{"compound": "rhodium aluminide (RhAl)", "space_group": "#221", "system": "Bᵢ center, p(B₂H₆) = p(H₂) = 1 bar, assuming no compound formation", "method": "PBEsol on rescaled r²SCAN geometries", "remark": "not checked against measurements", "log10 of the boron solubility (atoms per host atom) at 100 °C": -45.4, "log10 of the boron solubility (atoms per host atom) at 400 °C": -22.8, "log10 of the boron solubility (atoms per host atom) at 800 °C": -12.3}
{"compound": "aluminum (Al)", "space_group": "#225", "system": "Bᵢ center, p(B₂H₆) = p(H₂) = 1 bar, assuming no compound formation", "method": "PBEsol on rescaled r²SCAN geometries", "remark": "the same calculation in r2SCAN missed its lab check on heats of solution", "log10 of the boron solubility (atoms per host atom) at 100 °C": -13.3, "log10 of the boron solubility (atoms per host atom) at 400 °C": -5.1}
{"compound": "titanium monocarbide (TiC)", "space_group": "#225", "system": "Bᵢ center, p(B₂H₆) = p(H₂) = 1 bar, assuming no compound formation", "method": "PBEsol on rescaled r²SCAN geometries", "remark": "not checked against measurements", "log10 of the boron solubility (atoms per host atom) at 100 °C": -16.5, "log10 of the boron solubility (atoms per host atom) at 400 °C": -6.9, "log10 of the boron solubility (atoms per host atom) at 800 °C": -2.4}
{"compound": "cobalt (Co)", "space_group": "#225", "system": "one boron atom captured by a single vacancy, ferromagnetic, equilibrium vacancy concentration, B₂H₆ and H₂ at 1 bar each, assuming no compound formation", "method": "RPBE", "remark": "not checked against measurements; beyond the dilute limit, so only a formal value", "log10 of the boron solubility (atoms per host atom) at 400 °C": -0.1, "log10 of the boron solubility (atoms per host atom) at 800 °C": 2.8}